Computed values

At the transition-state theory on rev-vdW-DF2//r²SCAN+rVV10 level, tricarbonyl(1,3-cyclohexadiene)ruthenium adsorbed on methyl-terminated amorphous SiO2 with residual OH (2.8 Si-CH3 and 1.4 OH per nm²), a model of SiOCH (1.45 nm² cell, gas at 10 Pa) (remark: not checked against measurements; one patch of a glass that a learned potential made; the slab may have a lower form) shows a log10 of the equilibrium fractional coverage by the intact molecule, ignoring reactions (250 °C) of -9.5.